[LAK] beta-trisilicon tetranitride (remark: doubtful: it includes the strain energy of another functional's geometry): energy relative to the Fd-3m structure = -239.0 meV/atom
[GGA-PBE] CdAl (Pm-3m) (remark: doubtful: it includes the strain energy of another functional's geometry): energy relative to the Fd-3m structure = 30.66 meV/atom
[SevenNet-0 (machine-learned potential)] molybdenum(IV) oxide (I41/amd) (remark: doubtful: it includes the strain energy of another functional's geometry): energy relative to the Fd-3m structure = -358.7 meV/atom
[MACE-MPA-0+D3(BJ) (machine-learned potential)] magnesium gallium oxide (R3m): energy relative to the Fd-3m structure = 12.31 meV/atom